First-principles data

compound  symmetry  case  theory  remark  result
Ta3Mo  P4/nmm  (001) surface, 13.0 Å film  GGA-PBEsol  -  DOS within ~0.2 eV of EF 0.819 states/eV per atom
Sn2Al3PtCa3(10-10)  P-62m  6.3 Å thick film  r2SCAN+SOC  doubtful  DOS within ~0.2 eV of EF 0.720 states/eV per atom
Pt4Rh(10-11)  R-3m  4.8 Å thick film  HSE  -  DOS within ~0.2 eV of EF 0.957 states/eV per atom
Ni2LiSi(110)  Fm-3m  9.7 Å thick film  mBEEF  -  DOS within ~0.2 eV of EF 0.540 states/eV per atom
InPdGd  P-62m  -  r²SCAN  -  DOS within ~0.2 eV of EF 0.579 states/eV per atom; spin polarization near the Fermi level -4.19 %; maximum local spin moment 7.192 μ_B
Zn2Pd2Ca(100)  I4/mmm  8.2 Å thick film  r2SCAN+D3(BJ)-ATM  -  DOS within ~0.2 eV of EF 0.357 states/eV per atom
PtY2Si(010)  Amm2  5.9 Å thick film  TASK  -  DOS within ~0.2 eV of EF 0.730 states/eV per atom
InPdLa  P-62m  -  optPBE-vdW  -  DOS within ~0.2 eV of EF 0.808 states/eV per atom